First-principles data

Crystal; Space group; Case; Method; Remark; Result
tetragonal Sr₂Ir₃CuGa₄; #115; -; DFT-r2SCAN; -; formation energy -0.55 eV/atom
tetragonal Cr₄NiGaS₈; #119; neutral gallium-on-chromium antisite (Ga_Cr), 28-atom cell; DFT-r2SCAN; doubtful: the cells may be in different spin or electronic states, so their differences needn't come from the stated change; "density of states within about 0.4 eV of the Fermi level 0.158 states/eV per atom; spin polarisation near the Fermi level -76.38 %"
MgSn₃O₄; -; neutral magnesium monovacancy (V_Mg) in a sheet, 32-atom cell; DFT-r2SCAN; -; "net spin moment of the cell 2 μB; largest spin moment on one atom 0.108 μB"
monoclinic La₂Mn₂CGe₂; #12; -; DFT-r2SCAN; without LO-TO splitting; highest zone-center phonon 769 cm-1
trigonal Ga₇AlSe₆S₂; #156; sulfur-site bismuth (Bi_S) (next to 3 Ga), 1 in 6; HSE06+D3(BJ); doubtful: it includes the strain energy of another functional's geometry; substitution energy 2.91 eV
monoclinic Ni₂Zr₃Ge₄; #12; (010) face, 6.0 Å film; DFT-HSE06; -; density of states within about 0.2 eV of the Fermi level 0.418 states/eV per atom
tetragonal Ni₉SiSb₂; #123; neutral silicon monovacancy (V_Si), 48-atom cell, from the pure elements; SG4; doubtful: it includes the strain energy of another functional's geometry; formation energy 3.46 eV
tetragonal ordered Fe₃Ga₀.₂Al₀.₈; #123; -; DFT-HSE06; doubtful: it relaxed to a cell whose proportions differ from the given one's by over 8%; formation energy -0.16 eV/atom
Ba6Mg2In; Fmmm; -; DFT-HSE06; -; density of states within about 0.2 eV of the Fermi level 0.793 states/eV per atom
tetragonal Ti₅MoBi₂; #139; titanium-site hafnium (Hf_Ti) (14-fold site), 1 in 20; SCAN+rVV10; -; density of states within about 0.4 eV of the Fermi level 0.870 states/eV per atom
PtCoO2; R-3m; Ca substituting for Pt, 25% Ca; DFT-PBEsol; -; density of states within about 0.4 eV of the Fermi level 0.263 states/eV per atom
tetragonal RaAgPoF; #129; (101) face, 8.4 Å film; DFT-HSE06; -; "mean distance to the nearest neighbour 2.743 Å; distance between the film's outermost nuclei 6.960 Å; shortest distance between two atoms 2.550 Å"